TiNb2AlC2 in P63/mmc (on the lattice of TiMo2AlC2) was studied in MS1, where its density of states within about 0.4 eV of the Fermi level equals 0.255 states/eV per atom.